crystal; space group; case; method; remark; electron band mass [m_0]
Ge₃As₂P; C2/m; -; r²SCAN+rVV10; doubtful; 0.40
CsRb₂TaS₂Se₂; Fmm2; -; LAK; -; 1.10
NaLi₂Ba₃SbBi₂; Amm2; -; HSE06 hybrid DFT; -; 0.26
Ga₃Al₂PAs₄; Cm; -; DFT-LDA; -; 0.07
Pb2GeSe4; Ama2; -; DFT (PBEsol); -; 0.34
InAlS₃; Cmc2₁; -; DFT-LDA; -; 0.28
NaAcPb₂Se₃S; Imm2; -; DFT (PBEsol); -; 0.30
ZnMoN2; P63/mmc; -; DFT-LDA; doubtful: the gap is so narrow that the bands may be inverted; 0.50
CrPO₅; P4/n; -; r2SCAN meta-GGA; -; 2.28
BaSeS; Cc; -; optB88-vdW; -; 0.31
InAlSe₂; C2/c; -; r²SCAN+rVV10; -; 0.23
ZrSn4S10; C2/m; sheet, 2 layers; DFT-LDA; doubtful; 1.26
BeCd₃Te₂Se₂; Cmm2; -; DFT-LDA; -; 0.10
Ga₂Al₃PAs₄; Imm2; -; r2SCAN meta-GGA; -; 0.19
In₃GaTe₂Se₂; Cm; -; r²SCAN+D3(BJ); doubtful: the gap is so narrow that the bands may be inverted; 0.13
MgCu₂SiS₂TeSe; Cm; -; DFT-LDA; -; 0.17
Ca2HgBr6; C2/m; sheet, 1 layer; rVV10; -; 0.76
Na3LiTi4Ir4Sn4; P-43m; -; r2SCAN meta-GGA; -; 0.74
Hf₂SnS₄Se₂; Cm; sheet, 1 layer; DFT-LDA; -; 0.48
Zr₂Ni₂InSb; I4̄2d; -; HSE06 hybrid DFT; doubtful; 0.36
In₂Ga₂AlAs₅; I4̄m2; -; r²SCAN+SOC; -; 0.05
Mg₄As₇P; P1; -; GLLB-SC; -; 0.49
ZrPtSSe₃; Cm; sheet, 2 layers; rVV10; -; 0.42
In2SiS3; P-1; -; DFT-LDA; -; 0.41